Computed values

Calculations on tetragonal BaMgGe (#129) with r2SCAN+rVV10 yield a B0 of 37 GPa.

With r2SCAN, we obtain for orthorhombic Os3As2P4 (#31) a formation energy of -0.5 eV atom⁻¹.